| formula | symmetry | system | functional | remark | result | expt. |
|---|---|---|---|---|---|---|
| Na3LiI4 | P-43m | neutral Li vacancy, 32-atom cell | PBE+U | - | total magnetic moment per cell 0.996 μ_B; largest on-site spin moment 0.120 μ_B | - |
| SnPbSSe | - | ultrathin sheet | PET-OMat-S (machine-learned potential) | - | E_f -0.46 eV per atom | - |
| Ag2NiSn | P4/nmm | (100) facet, slab thickness = 4.2 Å | PBEsol | - | specific surface energy 1.12 J/m2 | - |
| zirconium titanate | I-4m2 | substitutional indium on the titanium site (In(Ti)), sublattice concentration 1/5 | PBE | - | substitution energy 6.51 eV | - |
| orthorhombic perovskite barium titanate | - | neutral hydrogen at an interstitial site (H(i)), periodic cell with 30 atoms | RPBE | - | theoretical largest Eg near the Fermi energy 1.932 eV; theoretical gap between the highest occupied and lowest unoccupied levels 0.000 eV | undoped BaTiO3 (tetragonal, P4mm): band gap = 3.3 eV |
| Janus PtSSe | P3m1 | ultrathin sheet, 3 layers thick | r2SCAN | doubtful | IP 5.83 eV | - |
| Al5P3Sb2 | Cm | - | PBE | doubtful | me* 0.37 m₀ | - |
| spinel zinc gallate | Fd-3m | - | r2SCAN+D3(BJ) | - | cell volume per atom 10.2 Å³/atom | - |
| L12 VPt3 | - | substitutional titanium on the vanadium site (Ti(V)), doped with 12.5% titanium | PBEsol | - | average DOS within approximately ±0.4 eV of the Fermi level 0.982 states/eV per atom; spin polarization P close to the Fermi level 65.79 %; total magnetic moment per cell 9.032 μ_B; largest on-site spin moment 1.417 μ_B | - |
| Lu2YN3 | Immm | (010) facet, slab thickness = 4.8 Å | PBE | - | CBM depth below vacuum 2.32 eV | - |
| Al2PSb | P3m1 | - | PET-MAD-S 1.6 (machine-learned potential) | - | bulk elastic modulus 63 GPa | - |
| B2 RuAl | Pm-3m | neutral Al-on-Ru antisite, 32-atom cell, Al-rich | PET-OMAD-S (machine-learned potential) | - | formation energy -1.21 eV | - |
| Zr2Ti2Mg3Cd | I4mm | substitutional tantalum on the zirconium site (Ta(Zr)) (site 2 of 2), doped with 10% tantalum | PBEsol | - | lattice parameter a 4.152 Å; lattice parameter c 18.62 Å; average bond length at the dopant site (12 nearest neighbors) 3.024 Å; change in average atomic volume -0.791 % | - |
| MoPt2-type VPt2 | Immm | (001) surface, 4.2 Å film | r2SCAN | - | E_vac − EF 5.54 eV | - |
| Ge2N2O | Cmc21 | (010) surface, 5.8 Å film | PBEsol | - | CBM depth below vacuum 5.06 eV | - |
| niobium carbide | - | (001)-cut slab, thickness t ≈ 11 Å | PBE | - | E_vac − EF 3.65 eV | - |